Computed values

* tetragonal Ba2SrSc2O6 (#139), n-type carriers: HSE06+SOC thermopower S with 1e+18 carriers/cm³ at 900 K -655 μV K⁻¹, thermopower S with 1e+19 carriers/cm³ at 900 K -457 μV K⁻¹, thermopower S with 1e+20 carriers/cm³ at 900 K -259 μV K⁻¹, thermopower S with 1e+21 carriers/cm³ at 900 K -75 μV K⁻¹
* YOF (Pnma), electrons: HSE06+SOC thermopower S with 1e+18 carriers/cm³ at 900 K -606 μV K⁻¹, thermopower S with 1e+19 carriers/cm³ at 900 K -410 μV K⁻¹, thermopower S with 1e+20 carriers/cm³ at 900 K -235 μV K⁻¹, thermopower S with 1e+21 carriers/cm³ at 900 K -144 μV K⁻¹
* monoclinic TaNb3V4O20 (#6), n-type carriers: r2SCAN+SOC thermopower S with 1e+18 carriers/cm³ at 900 K -673 μV K⁻¹, thermopower S with 1e+19 carriers/cm³ at 900 K -475 μV K⁻¹, thermopower S with 1e+20 carriers/cm³ at 900 K -282 μV K⁻¹, thermopower S with 1e+21 carriers/cm³ at 900 K -114 μV K⁻¹
* monoclinic Lu3BiO3 (#12), n-type carriers: r2SCAN+SOC (remark: The undoped crystal's own electrons and holes change the coefficient by 10 μV/K or more up to 10¹⁹ per cm³ at 300 K, up to 10²⁰ at 600 K and up to 10²¹ at 900 K, and the second set's often at heavier doping and lower temperature too. Those values, of which some even have their sign reversed, hang on the gap, and on giving electrons and holes the same relaxation time. r2SCAN usually makes a gap too narrow. HSE06 gives these bands a gap of 0.48 eV) thermopower S with 1e+18 carriers/cm³ at 900 K 216 μV K⁻¹, thermopower S with 1e+19 carriers/cm³ at 900 K 214 μV K⁻¹, thermopower S with 1e+20 carriers/cm³ at 900 K 168 μV K⁻¹, thermopower S with 1e+21 carriers/cm³ at 900 K -136 μV K⁻¹
* orthorhombic In2Ga3As3S3 (#25), n-type carriers: r2SCAN+SOC thermopower S with 1e+18 carriers/cm³ at 900 K -393 μV K⁻¹, thermopower S with 1e+19 carriers/cm³ at 900 K -209 μV K⁻¹, thermopower S with 1e+20 carriers/cm³ at 900 K -105 μV K⁻¹
* monoclinic ScNbS4 (#12), p-type transport: r2SCAN+SOC (remark: The undoped crystal's own electrons and holes change the coefficient by 10 μV/K or more up to 10²⁰ per cm³ at 300 K, up to 10²⁰ at 600 K and up to 10²⁰ at 900 K, and the second set's often at heavier doping and lower temperature too. Those values, of which some even have their sign reversed, hang on the gap, and on giving electrons and holes the same relaxation time. r2SCAN usually makes a gap too narrow. HSE06 gives these bands a gap of 0.32 eV) thermopower S with 1e+18 carriers/cm³ at 900 K -12 μV K⁻¹, thermopower S with 1e+19 carriers/cm³ at 900 K -7 μV K⁻¹, thermopower S with 1e+20 carriers/cm³ at 900 K 40 μV K⁻¹, thermopower S with 1e+21 carriers/cm³ at 900 K 119 μV K⁻¹
* monoclinic Pb2CdUO6 (#14), n-type carriers: r2SCAN+SOC (remark: The undoped crystal's own electrons and holes change the coefficient by 10 μV/K or more up to 10¹⁸ per cm³ at 900 K, and the second set's often at heavier doping and lower temperature too. Those values hang on the gap, and on giving electrons and holes the same relaxation time. r2SCAN usually makes a gap too narrow. HSE06 gives these bands a gap of 2.98 eV; The electrons are so heavy that they may hop rather than move in bands, which the calculation assumes) thermopower S with 1e+18 carriers/cm³ at 900 K -772 μV K⁻¹, thermopower S with 1e+19 carriers/cm³ at 900 K -625 μV K⁻¹, thermopower S with 1e+20 carriers/cm³ at 900 K -426 μV K⁻¹, thermopower S with 1e+21 carriers/cm³ at 900 K -223 μV K⁻¹
* monoclinic Ag2SeF6 (#12), p-type transport: r2SCAN+SOC thermopower S with 1e+18 carriers/cm³ at 900 K 727 μV K⁻¹, thermopower S with 1e+19 carriers/cm³ at 900 K 529 μV K⁻¹, thermopower S with 1e+20 carriers/cm³ at 900 K 332 μV K⁻¹, thermopower S with 1e+21 carriers/cm³ at 900 K 148 μV K⁻¹
* half-Heusler YPdSb (#216), n-type carriers: r2SCAN+SOC (remark: The undoped crystal's own electrons and holes change the coefficient by 10 μV/K or more up to 10¹⁸ per cm³ at 300 K, up to 10²⁰ at 600 K and up to 10²⁰ at 900 K, and the second set's often at heavier doping and lower temperature too. Those values, of which some even have their sign reversed, hang on the gap, and on giving electrons and holes the same relaxation time. HSE06 gives these bands a gap of 0.34 eV) thermopower S with 1e+18 carriers/cm³ at 900 K 16 μV K⁻¹, thermopower S with 1e+19 carriers/cm³ at 900 K -19 μV K⁻¹, thermopower S with 1e+20 carriers/cm³ at 900 K -223 μV K⁻¹, thermopower S with 1e+21 carriers/cm³ at 900 K -134 μV K⁻¹
* rhombohedral Al2(CN2)3 (#167), n-type carriers: r2SCAN+SOC thermopower S with 1e+18 carriers/cm³ at 900 K -650 μV K⁻¹, thermopower S with 1e+19 carriers/cm³ at 900 K -453 μV K⁻¹, thermopower S with 1e+20 carriers/cm³ at 900 K -261 μV K⁻¹, thermopower S with 1e+21 carriers/cm³ at 900 K -110 μV K⁻¹
* monoclinic Ge(SeO3)2 (#14), p-type transport: r2SCAN+SOC (remark: The holes are so heavy that they may hop rather than move in bands, which the calculation assumes) thermopower S with 1e+18 carriers/cm³ at 900 K 870 μV K⁻¹, thermopower S with 1e+19 carriers/cm³ at 900 K 672 μV K⁻¹, thermopower S with 1e+20 carriers/cm³ at 900 K 473 μV K⁻¹, thermopower S with 1e+21 carriers/cm³ at 900 K 276 μV K⁻¹
* monoclinic TlCuPS3 (#14), n-type carriers: HSE06+SOC thermopower S with 1e+18 carriers/cm³ at 900 K -608 μV K⁻¹, thermopower S with 1e+19 carriers/cm³ at 900 K -411 μV K⁻¹, thermopower S with 1e+20 carriers/cm³ at 900 K -230 μV K⁻¹, thermopower S with 1e+21 carriers/cm³ at 900 K -92 μV K⁻¹